Computed values

When manganese as a solute on the (110) face of cubic tungsten (Im-3m) (surface: vicinal (5 4 -1), unreconstructed, step direction: [1-11], terrace width: 11.6 Å, line density: 1 Mn per 8.2 Å of step, site: terrace center, top layer, substituting W) is calculated with GGA-PBEsol (remark: converged only to about 0.04 eV), the work-function shift Δφ with respect to the clean surface is -0.01 eV.
We ran GGA-PBEsol on iron as a solute on the (111) face of cubic platinum (Fm-3m) (Fe substituting for a surface-layer Pt atom at the foot of the close-packed B-type step (triangular microfacet) on unreconstructed vicinal (332), terrace width 12.8 Å, one Fe per 8.3 Å of step) (remark: converged only to about 0.04 eV) and found that its work-function shift Δφ with respect to the clean surface is -0.03 eV.
When lead as a solute on the (110) face of cubic molybdenum (Im-3m) (surface: vicinal (5 4 -1), unreconstructed, step direction: [1-11], terrace width: 11.5 Å, line density: 1 Pb per 8.1 Å of step, site: terrace center, top layer, substituting Mo) is calculated with GGA-PBEsol (remark: converged only to about 0.04 eV), the work-function shift Δφ with respect to the clean surface is -0.11 eV.
We ran GGA-PBEsol on gold as a solute on the (111) face of cubic copper (Fm-3m) (substitutional Au on an edge Cu site of the {100}-microfaceted (A) step of unreconstructed (557), terrace width 12.4 Å, Au spacing 7.6 Å along the step) (remark: converged only to about 0.04 eV) and found that its work-function shift Δφ with respect to the clean surface is 0.10 eV.